Computed values

When monoclinic InB3P3As (space group Cm, #8) is calculated with HSE06, the theoretical band-gap energy is 0.50 eV. We ran SevenNet-0 (machine-learned potential) on orthorhombic ytterbium ruthenium selenide (YbRuSe3) (space group Pnma, #62) (remark: doubtful: it relaxed to a cell whose proportions differ from the given one's by over 8%) and found that its bulk modulus B is 80 GPa.